SrTi2ZrO6 in P4/mmm, at 8 GPa
functional: GGA-PBE
relative change in volume ΔV/V0: -4.063 %

Ni2InBi in P4mm, #99, under 16 GPa pressure
functional: GGA-PBEsol
relative change in volume ΔV/V0: -10.91 %

Y2Ti2O5S2 in I4/mmm, #139, under 8 GPa pressure
functional: GGA-PBEsol
relative change in volume ΔV/V0: -4.736 %

hexagonal K3Sb, under 4 GPa pressure
functional: r²SCAN
relative change in volume ΔV/V0: -18.04 %

SrTi2GeO6 in P4/mmm, #123, under 6 GPa pressure
functional: GGA-PBEsol
relative change in volume ΔV/V0: -2.901 %

Cu2CdSnO4 in P-3m1, #164, under 8 GPa pressure
functional: GGA-PBEsol
relative change in volume ΔV/V0: -6.880 %

HgTiNSb in P3m1, #156, under 6 GPa pressure
functional: GGA-PBE
relative change in volume ΔV/V0: -12.84 %

Mg2Zn3O5 in R3m, #160, under 8 GPa pressure
functional: GGA-PBE
relative change in volume ΔV/V0: -5.563 %

YTaO4 in P-4m2, #115, under 2 GPa pressure
functional: GGA-PBEsol
relative change in volume ΔV/V0: -1.044 %

Co3PdSi4 in R3, #146, under 8 GPa pressure
functional: GGA-PBEsol
relative change in volume ΔV/V0: -3.252 %

Li2TaNbO6 in R-3, at 4 GPa
functional: GGA-PBEsol
relative change in volume ΔV/V0: -2.547 %

AlVO2Se2 in P-6m2, at 2 GPa
functional: PBE+D3(BJ)
relative change in volume ΔV/V0: -3.035 %

MnTe in P6_3/mmc, #194, under 6 GPa pressure
functional: GGA-PBEsol
relative change in volume ΔV/V0: -13.43 %

LaScNiO4 in I4mm, #107, under 2 GPa pressure
functional: GGA-PBEsol
relative change in volume ΔV/V0: -1.189 %

KAlMo2O8 in P-3m1, #164, under 1.5 GPa pressure
functional: GGA-PBEsol
relative change in volume ΔV/V0: -4.021 %

Si3C2Ge in P3m1, #156, under 10 GPa pressure
functional: GGA-PBEsol
relative change in volume ΔV/V0: -6.162 %

Si2CGe in P-6m2, #187, under 3 GPa pressure
functional: rVV10
relative change in volume ΔV/V0: -12.35 %

CuPt in P4/mmm, #123, under 1.5 GPa pressure
functional: GGA-PBE
relative change in volume ΔV/V0: -0.775 %

ScNbO4 in P-4m2, #115, under 4 GPa pressure
functional: GGA-PBE
relative change in volume ΔV/V0: -2.341 %

CaCNSb in R3m, #160, under 1 GPa pressure
functional: GGA-PBEsol
relative change in volume ΔV/V0: -3.515 %

Mg3ZnO4 in R-3m, #166, under 6 GPa pressure
functional: GGA-PBEsol
relative change in volume ΔV/V0: -3.293 %

PbSiCSn in R3m, at 1.5 GPa
functional: rev-vdW-DF2
relative change in volume ΔV/V0: -2.343 %

YSc4GaN6 in P4mm, #99, under 9 GPa pressure
functional: GGA-PBEsol
relative change in volume ΔV/V0: -4.272 %

Pb3ZnS4 in R-3m, #166, under 6 GPa pressure
functional: GGA-PBEsol
relative change in volume ΔV/V0: -7.423 %